First-principles data

## gas-phase reaction RhCp(C2H4)2 + NH3 → Rh(NH2)(C2H4)2 + CpH
ωB97M-V//PBE0-D3(BJ) results
remark: not checked against measurements
reaction enthalpy at 298 K: 208.4 kJ mol⁻¹
ΔrG (298 K, 1 bar): 200 kJ mol⁻¹
ΔrG (500 K, 1 bar): 193 kJ mol⁻¹
ΔrG (700 K, 1 bar): 186 kJ mol⁻¹